free-standing (100) slab of antipolar orthorhombic (Pbca) ZrO2 with 6 cation layers, indexed to lattice parameters 10.1, 5.3 and 5.1 Å, peroxo groups on both faces, from 2 added O per 27 Å² cell on each | r²SCAN on r²SCAN+rVV10 geometries (remark: not checked against measurements; the bare film is only metastable) | adsorption energy per O atom as peroxide, relative to the bare film and O2 (negative if favorable): 0.181 eV